According to r²SCAN+rVV10, Al2IrO6(110) surface (P4_2/mnm) has a surface energy of 1.25 J/m².

According to r²SCAN, Mn2Te4Zn(311) surface (Fd-3m) has a surface energy of 0.38 J/m².

According to r²SCAN, Bi5Sr3(031) surface (Fdd2) has a surface energy of 0.39 J/m².

According to r²SCAN+rVV10, Cs2F6Hf(0001) surface (P-3m1) has a surface energy of 0.25 J/m².

At the r²SCAN level, AgRh5Zn6(101) surface (Immm) shows a surface energy of 1.88 J/m².

According to r²SCAN, AsCa2I(0001) surface (R-3m) has a surface energy of 0.33 J/m².

At the r²SCAN level, CSc5(10-1) surface (C2/m) shows a surface energy of 1.19 J/m².

According to r²SCAN+rVV10, ordered BiTe0.5S2.5(100) surface (Pmmn) has a surface energy of 0.33 J/m².

At the r²SCAN level, PtSiZr(112) surface (Pnma) shows a surface energy of 2.03 J/m².

At the r²SCAN+D4 level, rhombohedral GeSe(02-21) surface shows a surface energy of 0.45 J/m².

According to r²SCAN, the (130) surface of PaZrCo (Fddd) (no spin) has a surface energy of 1.84 J/m².

According to r²SCAN, CeLi2P2(0001) surface (P-3m1) has a surface energy of 0.38 J/m².

At the r²SCAN level, the (111) surface of Nb3Ga2 (P4/mbm) shows a surface energy of 2.41 J/m².

At the r²SCAN level, Co(110) surface (Im-3m) shows a surface energy of 2.49 J/m². Measurements on Co (phase not stated) find a mean surface energy of 2.282 J/m² (high temperature, printed temperature unit doubtful).

At the r²SCAN level, N3O2Zr8(100) surface (C2/m) shows a surface energy of 1.50 J/m².

According to r²SCAN, Lu3Pt4(41-50) surface (R-3) has a surface energy of 1.44 J/m².

According to r²SCAN, NiRb2Se4Ta(10-1) surface (Fddd) has a surface energy of 0.15 J/m².

At the r²SCAN level, Co4Fe5Ge(101) surface (C2/m) shows a surface energy of 2.39 J/m².

According to r²SCAN, ordered CdTe0.5Se0.5(001) surface (I-42d) has a surface energy of 0.39 J/m².

According to r²SCAN+rVV10, ordered Ba0.5Sr0.5TiO3(101) surface (P4/mmm) has a surface energy of 1.47 J/m².

At the r²SCAN+U+rVV10 level, CdCuO4V(112) surface (Cmcm) shows a surface energy of 0.91 J/m².

According to r²SCAN+rVV10, CsGaP(001) surface (Immm) has a surface energy of 0.30 J/m².

At the r²SCAN level, Au2Cu9Ge(112) surface (P4/mmm) shows a surface energy of 1.32 J/m².

According to GGA-PBEsol, the (21-37) surface of PdAu6 (R-3m) has a surface energy of 1.21 J/m².